Within LDA (VWN), Ta₂Au₃ intermetallic [No. 129] is found to have a density of states within about 0.2 eV of the Fermi level of 0.712 states/eV per atom. Within DFT-PBEsol, BeHgCdS₃ (beryllium mercury cadmium sulfide) [No. 44] is found to have a volume of 21 Å³ per atom. LuOBr [P4/nmm] was studied in DFT-r2SCAN, where its calculated smallest direct gap equals 4.869 eV. Within r2SCAN+SOC, TiPtTe₄ (titanium platinum telluride) [No. 164] is found to have a density of states within about 0.2 eV of the Fermi level of 0.424 states/eV per atom.